{"compound": "tetragonal MgWPt2", "space_group": "P4/mmm", "method": "r2SCAN+SOC", "density of states N(E) averaged over approximately EF ± 0.4 eV [states/eV per atom]": 0.465}
{"compound": "monoclinic CaYSc2Se4", "space_group": "P2/m", "system": "neutral native Y interstitial, 32-atom cell", "method": "AM05", "density of states N(E) averaged over approximately EF ± 0.4 eV [states/eV per atom]": 0.549}
{"compound": "rhombohedral Ta5Ni8(10-11)", "space_group": "R-3m", "system": "12.2 Å film", "method": "DFT-r2SCAN", "density of states N(E) averaged over approximately EF ± 0.2 eV [states/eV per atom]": 0.889}
{"compound": "Sc5Ru4Pt", "space_group": "P4/mmm", "system": "(101) surface, 9.4 Å film", "method": "HSEsol", "remark": "doubtful: it includes the strain energy of another functional's geometry", "surface energy per unit area [J/m2]": 2.53}